{"compound": "α-cristobalite SiO2(101) surface with 4.9 single silanol groups per nm²", "system": "band of the Si-O stretch of O bonded to Al and Si (mixed with the Al-O stretch of O bonded to Al and Si; one mode per cell) at the reacting site after the step O-SiMe3* + Al2Me6 → O-Al2Me5* + SiMe4 (earlier: SiMe3(NMe2) binds at O-H and loses NMe2 as HNMe2), lateral cell size 1.6 nm²", "method": "rev-vdW-DF2", "remark": "not checked against measurements; the product may have lower forms", "infrared intensity (per cell, field normal to the surface) [km/mol]": 350}
{"compound": "fully H-passivated 4H-SiC(000-1) surface, with one H bonded to every outermost C atom", "system": "etch step (*Si)2CH2 → the surface without it + CH2(g) (CH2 leaving; once the site has reacted with 1 H2), lateral cell area of 0.98 nm²", "method": "r2SCAN+rVV10", "remark": "this method missed its lab check on desorption; on the hexagonally stacked one of this polytype's two terraces", "reaction energy (to the separated products) [eV]": 4.53}
{"compound": "chlorine-terminated Si0.5Ge0.5 (100) in the 2×1 reconstruction with singly capped dimer atoms", "system": "one impact of a neutral 50 eV Ar atom, 0° incidence (along the normal), aimed 0.1 Å from the top Si atom, passing an Cl 1.9 Å above the top at 0.64 Å and an Si at the top at 0.10 Å, slab temperature 0 K, at the time the force on the projectile peaks", "method": "r2SCAN molecular dynamics", "remark": "the slab is thin for this impact; one trajectory, not a mean", "depth of the projectile (below the host's highest atom, negative above it) [Å]": -2.98}
{"compound": "clean tantalum (110) surface", "system": "ordered monolayer of the phosphonic acid C11H23O3P (R-PO(OH)2 → RPO3H* + ½ H2, R = undec-10-enyl), 5.21 molecules per square nanometre, with 2 in the computational cell", "method": "optB88-vdW on rev-vdW-DF2 geometries", "remark": "not checked against measurements; noisy by about 0.05 eV", "work function of the uncoated surface [eV]": 4.99}
{"compound": "gaseous ScCl2(SMe)", "system": "name: dichloro(methanethiolato)scandium", "method": "G0W0@ωB97X-D3(BJ)//ωB97X-D3(BJ)", "remark": "not checked against measurements", "binding energy of occupied level 1 (counted from the highest, with levels of like energy grouped) [eV]": 9.7, "binding energy of occupied level 2 (counted from the highest, with levels of like energy grouped) [eV]": 10.3, "binding energy of occupied level 3 (counted from the highest, with levels of like energy grouped) [eV]": 11.7, "binding energy of occupied level 4 (counted from the highest, with levels of like energy grouped) [eV]": 12.1, "binding energy of occupied level 5 (counted from the highest, with levels of like energy grouped) [eV]": 12.5, "binding energy of occupied level 6 (counted from the highest, with levels of like energy grouped) [eV]": 12.9}
{"compound": "zinc blende gallium monoarsenide", "system": "Li–C defect pair (Li(i)–C(As)), defect charge 0, point group C3v", "method": "HSE06 at r2SCAN's lattice", "bond length Li-C (at the defect, 64-site cell, one k-point) [Å]": 2.260, "mean distance from C to 4 Ga neighbours (for the defect's C, 64-site cell, one k-point) [Å]": 2.091}
{"compound": "complex of one oxygen vacancy and 2 hydrogen atoms near the interface of amorphous HfO2 on single-layer WS2", "system": "within non-crystalline HfO2, 1.1 Å from interface no. 1", "method": "HSE06+D3(BJ)", "remark": "one site in one model; one charge is only metastable; this method missed its lab check", "transition level above valence band of monolayer WS2 (+2/+1) [eV]": 3.69, "transition level above valence band of monolayer WS2 (+2/0) [eV]": 2.45}
{"compound": "a-In-Ga-O (cation ratio In:Ga = 1:5)", "system": "Ga atom (bonded to 4 O at 1.78 to 1.91 Å), non-defective cell, melt-quench realization 3", "method": "LAK on r2SCAN geometries", "remark": "such values missed their lab check; a learned potential made the glass", "quadrupole coupling C_Q of ⁷¹Ga [MHz]": 20.9}
{"compound": "B-Nb2O5", "space_group": "C2/c", "system": "Ir on Nb's site", "method": "hybrid DFT (HSE06)", "remark": "spin-orbit coupling matters here, and is left out; less sure for a partly filled d or f shell; the host's gap is unsure", "transition level above valence band (+4/+3) [eV]": 0.45, "transition level below conduction band (+4/+3) [eV]": 3.64, "transition level above valence band (+1/0) [eV]": 1.64, "transition level below conduction band (+1/0) [eV]": 2.44}
{"compound": "ordered Hf0.5Zr0.5O2", "space_group": "Pc, no. 7", "system": "Rh atom occupying a Hf lattice site, polar orthorhombic phase, Hf and Zr in alternate (001) planes, charge +1, spin 1, about C1 symmetry, nucleus: O with 1 Rh at 2.04 Å, 2 Zr at 2.14 to 2.27 Å and 1 Hf at 2.40 Å, 2.04 Å from the atom with the most spin", "method": "hybrid DFT (HSE06)", "net p spin on the atom (in its PAW sphere) [electrons]": 0.063}
{"compound": "fluorinated (111) surface of cubic bixbyite In2O3, 3.4 F atoms/nm²", "system": "reaction In* + F* + H2O(g) → In(OH)* + HF(g) at a top In atom (originally bonded to 3 O and 3 F), lateral cell area of 1.78 nm²", "method": "ωB97M-V//r2SCAN+rVV10", "remark": "not checked against measurements", "reaction energy of the ligand's uptake [eV]": 0.12}
{"compound": "free-standing monolayer 1H-MoS2 with one Re_Mo substitutional defect and one adsorbed Pb atom", "method": "RPBE on r2SCAN+rVV10 geometries", "remark": "the same calculation in r2SCAN+rVV10 missed its lab check", "binding energy (at its deepest site, against the free atom, positive if bound) [eV]": 0.62, "energy relative to the free atom (at the transition state for passing through) [eV]": 6.20, "energy relative to an adatom on the pristine sheet (at its deepest site) [eV]": -0.02, "energy relative to an adatom on the pristine sheet (at the transition state for passing through) [eV]": 6.79}